According to r2SCAN+rVV10, HI in P42/n has a field gradient Vzz at I of 90.53 10²¹ V/m², an asymmetry η of the gradient at I of 0.12 and a frequency of ¹²⁷I's highest NQR line of 450.5 MHz.